Simulation summary

Formula	Case	Theory	Remark	Result
wurtzite AlN with substitutional Ca (2.08% of cations) and substitutional O (2.08% of anions)	zero external stress, random alloy modelled by one Al₄₇CaN₄₇O SQS	HSE	the same calculation in r2SCAN+rVV10 missed its lab check	piezoelectric coupling coefficient k_t^2 7.6 %
a-InGaZnO₄ at a low density of 4.75 g/cm³	O atom (bonded to 1 Ga and 2 Zn at 1.80 to 1.97 Å), quenched structure 1, no defects	r2SCAN with semicore states	such values missed their lab check; a learned potential made the glass	nuclear quadrupole coupling constant C_Q of ¹⁷O -5.28 MHz